DFT results

With r2SCAN+D3(BJ)-ATM, we obtain for Ca3Ag3PAs2 (P-6) (-1.2% biaxial strain in the (0001) plane) a strain energy E$_s$ of 2.514 meV atom⁻¹ and a mean in-plane stress (negative in compression) of -1.665 GPa.
Calculations on W$_2$SSe$_3$ (#156) (under uniaxial strain of -1.5% in the [1$\bar{1}$00] direction) with PET-OMat-S+D3(BJ) (machine-learned potential) yield a strain energy E$_s$ of 2.637 meV atom⁻¹ and a uniaxial tensile stress (negative in compression) of -2.943 GPa.